Calculated properties

InCrTeO6 (space group P-31c)
functional: r2SCAN, with HSE06's ε∞
highest vibration at Γ, with the longitudinal shift: 747 cm⁻¹

Sr$_4$V$_4$O$_{11}$ (space group C2/m)
functional: r2SCAN, with HSE06's ε∞
highest vibration at Γ, with the longitudinal shift: 989 cm⁻¹

BaMnTeO$_6$ (space group P312)
functional: r2SCAN, with HSE06's ε∞
highest vibration at Γ, with the longitudinal shift: 716 cm⁻¹

rhombohedral BiFeO3 (space group R3c)
functional: r2SCAN, with HSE06's ε∞
highest vibration at Γ, with the longitudinal shift: 630 cm⁻¹
static birefringence: 2.092

GdCuO$_3$ (space group R$\bar{3}$c)
functional: r2SCAN+U, with HSE06's ε∞
highest vibration at Γ, with the longitudinal shift: 663 cm⁻¹
largest principal refractive index: 3.15

Li$_2$NiMn(PO$_4$)$_2$ (space group Pmc2$_1$)
functional: r2SCAN+U, with HSE06's ε∞
highest vibration at Γ, with the longitudinal shift: 1172 cm⁻¹
static birefringence: 0.159

K$_4$MnO$_4$ (space group P$\bar{1}$)
functional: r2SCAN, with HSE06's ε∞
highest vibration at Γ, with the longitudinal shift: 737 cm⁻¹
static birefringence: 0.209

beta-VTeO4 (space group P21/c)
functional: r2SCAN, with HSE06's ε∞
highest vibration at Γ, with the longitudinal shift: 1019 cm⁻¹